DFT results

We ran HSE03 on Ag2AlNb3Ru6 in Immm and found that its calculated energy gap is 0.0 eV.